Calculated properties

| formula | symmetry | theory | E_f [eV/atom] |
|---|---|---|---|
| In4Ga3BAl2Sb10 | C2 | DFT (r2SCAN) | -0.12 |
| orthorhombic BaHfO6SrTi | #47 | MACE-MPA-0 (machine-learned potential) | -3.38 |